First-principles data

Within DFT-r2SCAN, Ir₃PtP₂ in I4₁md, No. 109 is found to have an elastic shear modulus of 100 GPa and a Young's modulus (Y) of 269 GPa.
calcium orthostannate in Pbam, No. 55 was studied in DFT-r2SCAN, where its elastic shear modulus equals 71 GPa and its Young's modulus (Y) equals 181 GPa.
Within r2SCAN+rVV10, silver bismuth disulfide in R-3m, No. 166 is found to have an elastic shear modulus of 21 GPa and a Young's modulus (Y) of 58 GPa.
Within DFT-r2SCAN, Sr₂AlVO₆ in Fm-3m, No. 225 is found to have an elastic shear modulus of 125 GPa and a Young's modulus (Y) of 307 GPa.
W₃C₂ in P31m, No. 157 was studied in DFT-r2SCAN, where its elastic shear modulus equals 195 GPa and its Young's modulus (Y) equals 494 GPa.
Within r2SCAN+U, VAsO₃ in Pnma, No. 62 is found to have an elastic shear modulus of 84 GPa and a Young's modulus (Y) of 213 GPa.
LiGeSi2As3 in Pnma was studied in r2SCAN+rVV10, where its elastic shear modulus equals 17 GPa and its Young's modulus (Y) equals 43 GPa.
Within r2SCAN+U, FeSbO4 in I41md is found to have an elastic shear modulus of 103 GPa and a Young's modulus (Y) of 265 GPa.
Within r2SCAN+rVV10, Cs2K2MgIn2As4 in C2/m is found to have an elastic shear modulus of 10 GPa and a Young's modulus (Y) of 27 GPa.
Sc₆Nb₂₁C₂₆ in Fm-3m, No. 225 was studied in DFT-r2SCAN, where its elastic shear modulus equals 194 GPa and its Young's modulus (Y) equals 470 GPa.
Zr₃TeSe in I4mm, No. 107 was studied in r2SCAN+rVV10, where its elastic shear modulus equals 48 GPa and its Young's modulus (Y) equals 116 GPa.
Within DFT-PBEsol, Hf₆O₁₁(CO₃) in P-1, No. 2 is found to have an elastic shear modulus of 66 GPa and a Young's modulus (Y) of 167 GPa.
Mg₂PBr in Pna2₁, No. 33 was studied in DFT-r2SCAN, where its elastic shear modulus equals 12 GPa and its Young's modulus (Y) equals 32 GPa.
LiCa₂Si₃ in Fmmm, No. 69 was studied in DFT-r2SCAN, where its elastic shear modulus equals 40 GPa and its Young's modulus (Y) equals 95 GPa.
Within r2SCAN+U+rVV10, La3MoO6 in R-3 is found to have an elastic shear modulus of 36 GPa and a Young's modulus (Y) of 98 GPa.
BaSrSc₈Ru₆Sb₂ in P4mm, No. 99 was studied in DFT-r2SCAN, where its elastic shear modulus equals 37 GPa and its Young's modulus (Y) equals 94 GPa.
Si4TeSe7 in P2 was studied in DFT-r2SCAN, where its elastic shear modulus equals 16 GPa and its Young's modulus (Y) equals 40 GPa.
Within r2SCAN+U, Mn₈Sb₁₅O₂₉(AsO₄) in Pm, No. 6 is found to have an elastic shear modulus of 17 GPa and a Young's modulus (Y) of 46 GPa.
Within r2SCAN+rVV10, VCrP in Pnma, No. 62 is found to have an elastic shear modulus of 116 GPa and a Young's modulus (Y) of 287 GPa.
WReON₃H₂ in Pm, No. 6 was studied in r2SCAN+rVV10, where its elastic shear modulus equals 55 GPa and its Young's modulus (Y) equals 147 GPa.
Within DFT-r2SCAN, Sc₂Hf₅NbN₈ in P-3m1, No. 164 is found to have an elastic shear modulus of 190 GPa and a Young's modulus (Y) of 461 GPa.
Within DFT-r2SCAN, Ba₅Sb₂O₂ in P4/mmm, No. 123 is found to have an elastic shear modulus of 17 GPa and a Young's modulus (Y) of 44 GPa.
Within DFT-r2SCAN, HfSeS in P3m1 is found to have an elastic shear modulus of 19 GPa and a Young's modulus (Y) of 46 GPa.
Within DFT-r2SCAN, NaTaB₃ in R-3m, No. 166 is found to have an elastic shear modulus of 57 GPa and a Young's modulus (Y) of 144 GPa.
strontium orthoplumbate in Pbam, No. 55 was studied in DFT-r2SCAN, where its elastic shear modulus equals 50 GPa and its Young's modulus (Y) equals 128 GPa.
SnGe₃O₈ in P-42₁m, No. 113 was studied in DFT-r2SCAN, where its elastic shear modulus equals 130 GPa and its Young's modulus (Y) equals 329 GPa.
Ti₂TaO₂N in Amm2, No. 38 was studied in DFT-r2SCAN, where its elastic shear modulus equals 160 GPa and its Young's modulus (Y) equals 396 GPa.
Within DFT-r2SCAN, InTi₄S₈ in R-3m, No. 166 is found to have an elastic shear modulus of 30 GPa and a Young's modulus (Y) of 68 GPa.
Hf₃N₂ in R3m, No. 160 was studied in DFT-r2SCAN, where its elastic shear modulus equals 103 GPa and its Young's modulus (Y) equals 265 GPa.
SnGe₃(SeO₃)₈ in R-3, No. 148 was studied in r2SCAN+rVV10, where its elastic shear modulus equals 40 GPa and its Young's modulus (Y) equals 99 GPa.
Within r2SCAN+rVV10, CsHf₈Nb₈Si₁₆Sb₉Te₇ in Cm, No. 8 is found to have an elastic shear modulus of 31 GPa and a Young's modulus (Y) of 76 GPa.
Within r2SCAN+rVV10, Cs₅Y₄O₈ in R-3m, No. 166 is found to have an elastic shear modulus of 11 GPa and a Young's modulus (Y) of 27 GPa.